First-principles data

transfer of one iodine atom from adsorbed Al(acac)I2 to the Al/Sc-terminated Al3Sc(111) surface to form adsorbed Al(acac)I, acac: acetylacetonate by rev-vdW-DF2 => length of the breaking Al-I bond in the transition state 3.45 Å, imaginary frequency of the transition state (magnitude, rigid slab) 36 cm-1, Bader charge on the adsorbate in the transition state (net) -2.84 e, E_ZPE(TS) − E_ZPE(IS) -0.02 eV